1. α-cristobalite SiO2(101) with 4.9 single silanols per nm², reaction O-SiH3* + Me2NNH2 → O-SiH2(NHNMe2)* + H2 (co-reactant's ligand exchange; following O-H* + SiH3(NiPr2) → O-SiH3* + HNiPr2; the grafted Si is bonded to one O of the surface), 1.63 nm² cell: r²SCAN+rVV10 (remark: this method missed its lab check on barriers) activation energy from the adsorbed state 1.42 eV, transition-state energy relative to the separated reactants 0.46 eV, backward activation energy from the adsorbed product complex 1.43 eV